First-principles data

With optB88-vdW//rev-vdW-DF2, we obtain for Si2H6(a) → SiH3SiH2(a) + H(a) on the Mo(110) surface with a preadsorbed oxygen density of 8.0 atoms/nm² (1.12 nm² surface supercell) (remark: the same calculation in rev-vdW-DF2 missed its lab check on clean surfaces' barriers; the layer rearranges into a higher form than its reference, and a lower one may exist; an adsorbate has partly split) an E_a of the reverse step, with the products adsorbed apart as the reference of 0.34 eV.
Calculations on Si2H6(ads) → SiH3SiH2(ads) + H(ads) on tetragonal MoSi2(112) (Si termination, Si precoverage 16.9 nm⁻²) (1.24 nm² surface supercell) with RPBE//rev-vdW-DF2 (remark: the surface itself rearranges; the layer rearranges into a lower form than its reference; the layer has a lower arrangement that the search missed; counts from the reactant's rearranged layer) yield an E_a of the reverse step, with the products adsorbed apart as the reference of 1.71 eV.